First-principles data

HSE06 predicts that a pair made of a S-site vacancy and a N dopant on a S site in 2H-tungsten disulphide [P6₃/mmc] (2H, lattice fixed at experiment, q = -1, C1) has a ⟨d(N–W)⟩ over 3 W neighbors of the defect N of 2.009 Å.